Computed values

Na2Si2O5 (disodium disilicate) in #56 by r2SCAN => density 2.46 g/cm³, energy above competing phases 16 meV/atom, cohesive energy 5.57 eV/atom [measured: Na2Si2O5 (phase not stated): density = 2.496 g/cm³]
Sr3WO6 (tristrontium tungstate) in #148, neutral V_O by r2SCAN => change of the net moment by a vacancy 0.00 μB
ordered Mg0.8Zn0.2O in #71 by HSE06 (remark: or more) => least vertical distance from the electrons' band to the next, near its edge, in HSE06 3 eV
Ga2Al7As9 in #185 by r2SCAN+rVV10 => volume 22.7 Å³ per atom
Be2SiC2 in #137 by r2SCAN+rVV10 => density 2.85 g/cm³, energy above competing phases 187 meV/atom, cohesive energy 5.72 eV/atom
AlP (aluminum monophosphide) in #61, gap: HSE06, wavelength: 589, thickness: 500 by r2SCAN => computed Kane energy of the transition across the least direct gap 0.00 eV
ordered Cs0.5Rb0.5Te in #26 by G₀W₀@r2SCAN (with r2SCAN's spin-orbit coupling added) => computed least direct gap by G0W0 with spin-orbit coupling 2.44 eV, computed excess of the least direct gap over the band gap by G0W0 with spin-orbit coupling 0.09 eV
Ti6NiSb6 in #189 by r2SCAN => computed band gap 0.00 eV